DFT results

Compound	Case	Method	Remark	Energy relative to the monoclinic film [meV per formula unit]
charge-compensated La-doped tetragonal ZrO2 (P42/nmc) with La on 6.25% of cation sites and vacancies on 1.56% of O sites	polar-phase (111) in-plane lattice, ε_∥ = +3%, this phase in its lowest-energy epitaxial orientation, single quasirandom Zr30La2O63 supercell	HSE06 on r2SCAN+rVV10 geometries	the same calculation in r2SCAN+rVV10 missed its lab check; the tetragonal cell is distorted, and is tetragonal only on average	13.5
polar orthorhombic (Pca21) Hf0.5Zr0.5O2 with Al on 12.5% of the cation sites and compensating vacancies on 3.12% of the O sites	polar-phase (001) in-plane lattice, ε_∥ = -2%, this phase in its lowest-energy epitaxial orientation, single quasirandom Hf14Zr14Al4O62 supercell	r2SCAN+rVV10	not checked against measurements	62.5
charge-compensated Mg-doped tetragonal ZrO2 (P42/nmc) with Mg on 6.25% of cation sites and vacancies on 3.12% of O sites	polar-phase (111) in-plane lattice, ε_∥ = +2%, this phase in its lowest-energy epitaxial orientation, single quasirandom Zr30Mg2O62 supercell	PBEsol	the same calculation in r2SCAN+rVV10 missed its lab check; the tetragonal cell is distorted, and is tetragonal only on average	-16.9